Computed values

Compound & Space group & Case & Method & Result & measured \\
\hline
GaAl2BN4 & Pmm2 & - & vdW-DF-C09 & computed band-gap energy 1.92 eV & - \\
NaCr2S4 & P2/m & - & DFT-PBE & magnetic moment per atom 0.72 μB/atom & - \\
ordered MgGe0.5Sn0.5O3 & R3 & - & PBE0@PBE & computed lowest direct bandgap 5.864 eV & - \\
Hf3VSSe7 & - & two-dimensional crystal, in the Hf3ZrSSe7 lattice & DFT-PBEsol & electron work function 5.63 eV & - \\
ScBN2 & P3m1 & at 5 GPa & DFT-PBE & mean atomic volume 10.0 Å^3/atom & - \\
VRhCd2 & Fm-3m & - & MACE-MPA-0 (machine-learned potential) & formation energy 0.12 eV atom⁻¹ & - \\
ordered Ba0.5Sr0.5ZrO3 & Amm2 & - & DFT-PBEsol & lattice parameter a 8.318 Å; unit-cell parameter b 5.884 Å; unit-cell parameter c 5.898 Å; ρ 5.792 g/cm3; average nearest-neighbor distance 2.212 Å; shortest Sr nearest-neighbour distance 2.704 Å & - \\
Hf3V2N5 & R-3m & under uniaxial strain of +2% in the [0001] direction & DFT-PBE & E_strain 2.658 meV/atom; stress along the uniaxial loading direction (positive for tension) 4.738 GPa & - \\
spinel ZnIn2O4 & - & under uniaxial strain of +1% in the [111] direction & DFT (LDA) & electron effective mass m* 0.16 mₑ & - \\
VSe & P63/mmc & - & PW91 & electronic density of states near the Fermi level (within about 0.2 eV) 1.030 states/eV per atom; average Fermi velocity 2.411 10⁵ m/s; near-EF spin polarization 40.03 %; largest atomic spin magnetic moment 1.754 Bohr magnetons & - \\
SnO2 & P42/nmc & - & GW (G0W0@PBE) & computed band-gap energy 1.90 eV & SnO2 (P42/mnm): band gap = 3.5 eV (approximate) \\
Zr2InTe3 & P-3m1 & - & PET-OMat-S (machine-learned potential) & lowest zone-center optical phonon frequency (negative if imaginary) 44.53 cm^-1 & - \\